Simulation summary

compound  symmetry  system  theory  remark  substitution energy [eV]
stannite-type copper zinc tin sulfide  -  yttrium incorporated on the tin sublattice (Y_Sn), sublattice concentration 1/4  DFT-HSE06  doubtful: it includes the strain energy of another functional's geometry  -2.60
Y6MoO12 (yttrium molybdenum oxide)  No. 148  sulfur incorporated on the oxygen sublattice (S_O) (next to 4 Y), sublattice concentration 1/36  DFT-HSE06  doubtful: the cell isn't fully relaxed  4.55
BaAg2SiSe2Te2  C2  Bi substituting for Se, 1 in 8  SCAN+rVV10  doubtful: it includes the strain energy of another functional's geometry  2.12
Mg2Rh5GaB2 (magnesium rhodium gallium boride)  No. 127  chlorine incorporated on the boron sublattice (Cl_B), sublattice concentration 1/8  r²SCAN+SOC  doubtful: it includes the strain energy of another functional's geometry  4.20